With r2SCAN molecular dynamics, we obtain for the Si primary knock-on atom (PKA) in Si [Fd3̄m] (144-atom simulation box at 0 K, one trajectory at recoil energy 15.7 eV, 4 bonded Si neighbours, knock-on along [-1 -0.32 -0.49] at 54° to the direction towards one of them, Si atom 4.5 Å forward along the recoil axis and 0.6 Å off it) a kinetic energy of the struck atom (at 3.26 fs) of 15.04 eV, a kinetic energy of the struck atom (at 5.49 fs) of 14.08 eV, a kinetic energy of the struck atom (at 7.8 fs) of 12.97 eV, a kinetic energy of the struck atom (at 11.46 fs) of 11.49 eV, a kinetic energy of the struck atom (at 16.64 fs) of 10.29 eV and a kinetic energy of the struck atom (at 25.01 fs) of 7.98 eV.

With r2SCAN molecular dynamics, we obtain for the O primary knock-on atom (PKA) in HfO₂ (monoclinic baddeleyite structure, axes a < b < c, β = 99°, bonded to 4 Hf, 192-atom cell at 0 K, kicked along [0.99 -1 -0.94], 71° from pointing at a bonded neighbour, on a line that passes 0.1 Å from the O atom 3.6 Å ahead, one trajectory after a recoil of 14.3 eV) (remark: may be off, as a trajectory didn't conserve energy well) a kinetic energy of the struck atom (at 29.58 fs) of 1.62 eV, a kinetic energy of the struck atom (at 42.85 fs) of 0.45 eV, a kinetic energy of the struck atom (at 62.94 fs) of 0.06 eV, a kinetic energy of the struck atom (at 92.5 fs) of 0.07 eV, a kinetic energy of the struck atom (at 141.25 fs) of 0.23 eV and a kinetic energy of the struck atom (at 208.75 fs) of 0.05 eV.

Calculations on the Mg primary knock-on atom (PKA) in MgO [Fm3̄m] (184-atom simulation box at 0 K, one trajectory at recoil energy 61.6 eV, 6 bonded O neighbours, knock-on along [0.39 -0.47 -1] at 32° to the direction towards one of them, O atom 1.8 Å forward along the recoil axis and 1.1 Å off it) with r2SCAN molecular dynamics yield a kinetic energy of the struck atom (at 3.05 fs) of 58.01 eV, a kinetic energy of the struck atom (at 4.6 fs) of 51.99 eV, a kinetic energy of the struck atom (at 6.75 fs) of 42.44 eV, a kinetic energy of the struck atom (at 10.37 fs) of 35.45 eV, a kinetic energy of the struck atom (at 15.11 fs) of 15.10 eV and a kinetic energy of the struck atom (at 22.88 fs) of 6.08 eV.